Crystal  Symmetry  Theory  States at the Fermi level [per eV per atom]
Y₇Fe₂Se₂  #44  r2SCAN meta-GGA  0.42
Y₅In₄  #193  r2SCAN meta-GGA  0.59
LaCoPN  #129  r2SCAN meta-GGA  0.38
Sr₂MnIr₄Ge₃  #115  r2SCAN meta-GGA  0.34
Mg₂RhSn₂  #12  r2SCAN meta-GGA  0.37
Ti₂Rh₂Sn  #127  r2SCAN meta-GGA  0.23
Y₃Ni₈Rh  #166  r2SCAN meta-GGA  0.72
SrCu₇O₁₂  #204  r2SCAN meta-GGA  0.40
Cu₂Ga₂Al  #59  r2SCAN meta-GGA  0.20
CaHf₂N₃  #194  r2SCAN meta-GGA  0.18
Hf6VAs2  P-62m  r2SCAN meta-GGA  0.67
HfRe₂  #194  r2SCAN meta-GGA  0.67
BiHgN  #12  r2SCAN+rVV10  0.035
ZrTiCo11  Imm2  r2SCAN meta-GGA  0.75
Y₃Mg₃PdCuZn  #174  r2SCAN meta-GGA  0.76
La₂CoZnC  #123  r2SCAN meta-GGA  0.62
BaIn₄Ga₂  #65  r2SCAN meta-GGA  0.41
Ti₃Nb₂Zn₃  #71  r2SCAN meta-GGA  0.70
TaCoNiZn  #216  r2SCAN meta-GGA  0.20
Sc₅Bi₃  #193  r2SCAN meta-GGA  0.62
FeNb₄V₃Se₂₀  #6  r2SCAN+rVV10  0.32
La2Co2In  Immm  r2SCAN meta-GGA  0.96
Ba2Mg6ZnAl  R-3m  r2SCAN meta-GGA  0.42
Nb₃InB₂  #194  r2SCAN meta-GGA  0.37